Sn3S2Se3Te (Cm), two-dimensional (2D) nanosheet, 1L; optB88-vdW; cleavage energy: 0.35 J/m2
ordered FeS0.5Se0.5 (P4mm), two-dimensional (2D) nanosheet, 4 monolayers; rev-vdW-DF2 (remark: doubtful); cleavage energy: 0.41 J/m2
cadmium(II) chloride (R-3m), two-dimensional (2D) nanosheet, 4 monolayers; SevenNet-0+D3(BJ) (machine-learned potential); cleavage energy: 0.19 J/m2
orthorhombic GeS (Pnma), sheet, 2 layers; LDA; cleavage energy: 0.59 J/m2